* W (wolfram) (space group Im-3m, No. 229), Mg substituting for W at a ⟨100⟩ edge dislocation, Burgers vector ⟨100⟩, line along ⟨011⟩, glide plane (011), one defect per 8.9 Å of line: DFT-PBEsol dNN(Mg) at the dislocation core 2.64 angstrom, Loewdin partial charge of the magnesium atom at the dislocation core 1.14 e, distance from the dislocation core center to the most stable site 1.4 angstrom, excess Voronoi volume of the lowest-energy site, evaluated in the undecorated dislocation core 24.5 %
* borosilicate glass (4 B : 15 Si) with a single Mg interstitial, charge 0, mean over cells' lowest sites: DFT (r2SCAN) (remark: this method missed its lab check; the glass is a bond-switching model) shortest Mg–X distance (X = any atom) 1.91 angstrom
* SiC (carborundum) (space group P6_3mc, No. 186), Mg_Si at the C-core 90° Shockley partial in the basal plane, 4H polytype, Burgers vector 1/3⟨1-100⟩, line along ⟨11-20⟩, glide plane (0001), core structure: glide set, with the double-period reconstruction, one defect per 12.3 Å of line: DFT (r2SCAN) nearest-neighbor distance of Mg at the dislocation core, charge state -1 2.12 angstrom, Löwdin atomic charge of Mg at the dislocation core (defect charge state -1) 1.56 e, Hirshfeld magnetic moment of Mg at the dislocation core in charge state -1 0.05 μB, lowest-energy site to core center distance (q = -1) 0.8 angstrom, ΔV/V (Voronoi) of its most favorable site in the clean core (q = -1) 5.9 %
* ZnS (zinc(II) sulfide) (space group F-43m, No. 216), Mg replacing Zn at a full screw dislocation, Burgers vector 1/2⟨110⟩, line along ⟨110⟩, core structure: shuffle set, in the middle of a six-membered ring, one defect per 15.2 Å of line: DFT (r2SCAN) nearest-neighbor distance of Mg at the dislocation core, charge state 0 2.47 angstrom, Löwdin atomic charge of Mg at the dislocation core (defect charge state 0) 1.46 e, lowest-energy site to core center distance (q = 0) 1.6 angstrom, ΔV/V (Voronoi) of its most favorable site in the clean core (q = 0) 0.8 %